DFT results

formula & system & method & remark & result \\
\hline
MoO2(CH3)Cl(ads) on Mo(321) & - & rev-vdW-DF2 & this method missed its lab check & energy of formation from Mo(s), CH4(g), HCl(g), H2O(g) and H2(g) -4.64 eV \\
CH2C(ads) on Ru(10-11) & - & rev-vdW-DF2 & - & minimum adsorbate–surface C–Ru distance 2.12 Å; adsorbate C–C bond length 1.43 Å; length of the C–H bond in the adsorbed state 1.10 Å \\
aqueous cleavage of the Ge-H bond of GeH(GeH3)2-H (a cluster model of germanium) by acid hydrolysis with H3O⁺ & 3 additional explicit water molecules, 1 M etchant, direct pathway without adduct formation & LC-ωPBE-D3(BJ)/SMD//B3LYP-D4 & this method missed its lab check & relative Gibbs energy of the pre-reactive complex (25 °C, separated reactants as zero) 29.7 kJ/mol; Gibbs energy of activation Δ‡G from separated reactants (germanium–oxygen bond formation, germanium–hydrogen bond cleavage and 2 hydrogen transfers, T = 25 °C) 145.7 kJ/mol; relative free energy of the product complex (PC) at 25 °C, with the sum of the isolated reactants set to zero 32.6 kJ/mol \\
gaseous Ge(CF3) & name: (trifluoromethyl)germanium & ωB97X-D3(BJ) & - & Hirshfeld charge of the germanium atom 0.24 e; Hirshfeld charge q(CF₃) -0.24 e; Hirshfeld spin population ρ_spin(Ge) 0.92; spin population on CF₃ (Hirshfeld) 0.08 \\